First-principles data

Calculations on a Ca dopant on a Ba site (CaBa) (12-fold site) in BaGe<sub>3</sub> (barium germanide) (No. 139) (1 in 8) with r2SCAN yield a D(E) averaged from about 0.4 eV below to about 0.4 eV above E<sub>F</sub> of 0.375 states/eV per atom.
With r2SCAN, we obtain for a neutral O vacancy defect (VO) (site 2 of 2) in NaCoNi<sub>2</sub>O<sub>6</sub> (sodium cobalt nickel oxide) (No. 12) (30-atom cell, from the pure elements) an energy of formation of 2.51 eV.
With BEEF-vdW, we obtain for the Ti-Ta-Nb compound Ti<sub>3</sub>TaNb (No. 12) (remark: doubtful: it includes the strain energy of another functional's geometry) a formation enthalpy of 0.06 eV per atom.
With HISS, we obtain for a 2D sheet of ScBi<sub>2</sub>SbTe<sub>6</sub> (No. 6) (1 layer) (remark: doubtful) an electron effective mass of 0.24 m0.